| Formula | Symmetry | System | Functional | Remark | Result |
|---|---|---|---|---|---|
| GaN | - | cadmium-cadmium pair (Cd_Ga–Cd_Ga), charge +1, spin 3/2, about C1 symmetry, nucleus: Ga with 4 N at 1.94 Å, 3.86 Å from the atom with the most spin | DD-PBE0 on HSE06 geometries | the isotropic part lacks core polarization | ⁶⁹Ga isotropic hyperfine coupling -27.7 MHz; ⁶⁹Ga anisotropic hyperfine parameter b (A∥ = a + 2b) 0.65 MHz |
| Ir | Fm-3m | (111) cleavage with Pb replacing Ir atoms at the fracture plane, 3.91 Pb per nm² or 1 per 4 primitive cells of the plane, neutral cell, cut between atomic planes 2.22 Å apart | r2SCAN+rVV10 on r2SCAN geometries | not checked against measurements | relaxed W_sep (total for the two surfaces) 3.83 J/m² |